Computed values

Task: estimate the r2SCAN result for a (0 1 0) slab of monoclinic Mo2AsS2 [P21/m, No. 11] (9.5 Å film).
Answer: work function 4.53 eV

Task: estimate the PBEsol result for the (001) surface of YPd4Sb2 [P42/mnm] (8.6 Å film).
Answer: surface energy 1.33 J/m2

Task: estimate the CHGNet 0.3.0 (machine-learned potential) result for monoclinic Mg8PSe7 [Cm, No. 8] (far pair).
Answer: interaction energy of the pair (negative for attraction) 0.024 eV

Task: estimate the BEEF-vdW result for the (001) surface of V6W5Mo [Immm] (19.3 Å film).
Answer: density of states within about 0.2 eV of the Fermi level 0.888 states/eV per atom

Task: estimate the r2SCAN result for a silver atom occupying a rhodium lattice site (site 2 of 3) in orthorhombic Sr2Rh4NiSb3 [C222, No. 21] (1 in 12).
Answer: density of states within about 0.4 eV of the Fermi level 0.707 states/eV per atom, spin polarisation near the Fermi level -13.45 %, net spin moment of the cell 3.532 μB and largest spin moment on one atom 0.872 μB

Task: estimate the r2SCAN result for a (1 0 0) slab of tetragonal Pt4Cu3 [I4/mmm, No. 139] (6.8 Å film).
Answer: calculated band gap 0.00 eV

Q: What does r2SCAN give for a carbon atom occupying a nitrogen lattice site (next to 1 Ga, 2 Ge and 1 Zn) in tetragonal Zn3Ga2Ge3N8 [P-4, No. 81] (1 in 16)?
A: The substitution energy is 2.82 eV.

Task: estimate the r2SCAN+rVV10 result for monoclinic TaNb4N5 [Cm, No. 8] (remark: doubtful: it includes the strain energy of another functional's geometry).
Answer: formation energy -1.46 eV/atom

Q: What does r2SCAN give for a (1 0 1) slab of tetragonal Ru2ZnO6 [P42/mnm, No. 136] (8.1 Å film)?
A: The density of states within about 0.2 eV of the Fermi level is 0.495 states/eV per atom.

Q: What does optPBE-vdW give for rhombohedral Cr3Mn3Te8 [R-3m, No. 166]?
A: The density of states within about 0.4 eV of the Fermi level is 0.594 states/eV per atom, the spin polarisation near the Fermi level is -6.90 % and the largest spin moment on one atom is 4.087 μB.

Task: estimate the LDA result for an antimony atom occupying a tellurium lattice site in hexagonal Ga2TeSe [P-6m2, No. 187] (1 in 8) (remark: doubtful).
Answer: net spin moment of the cell 0.000 μB and largest spin moment on one atom 0.000 μB

Task: estimate the PBEsol result for Ta2TiO6 [Cm].
Answer: formation energy -2.88 eV/atom

Task: estimate the HSE06 result for a (0 0 1) slab of tetragonal IrIn2O6 [P42/mnm, No. 136] (4.9 Å film).
Answer: largest spin moment on one atom 1.339 μB

Task: estimate the HSEsol result for a (1 1 0) slab of cubic MgLaZnIn [F-43m, No. 216] (7.7 Å film).
Answer: work function 3.85 eV

Task: estimate the HSE06 result for the (0001) surface of MnNi3 [R-3m] (16.2 Å film).
Answer: magnetic moment 1.53 μB/atom

Task: estimate the HSE06 result for orthorhombic La2Al4Sn3Si [Amm2, No. 38].
Answer: calculated band gap 0.00 eV